First-principles data

C1 Hf6 N2 (2-1-11) surface [P-31m]
functional: PBEsol
surface formation energy: 1.94 J/m²

Ca1 Si1 Sr1 [Pnma]
functional: the Wannier-Mott model (on r2SCAN's masses and permittivity)
remark: by the Wannier-Mott model
calculated exciton binding energy included in the optical gap: 0.01 eV